Crystal & Case & Theory & Remark & A$_{iso}$(²⁹Si) [MHz] & Anisotropic ²⁹Si hyperfine constant b (A∥ = a + 2b) [MHz] \\
\hline
diamond cubic elemental silicon & pair made of a Ge substitutional and a C interstitial defect, charge -1, spin 1/2, about Cs symmetry, nucleus: Si with 1 C at 1.76 Å and 2 Si at 2.28 Å, with the most spin & r2SCAN on HSE06 geometries & the isotropic part lacks core polarization & -152 & -42.0 \\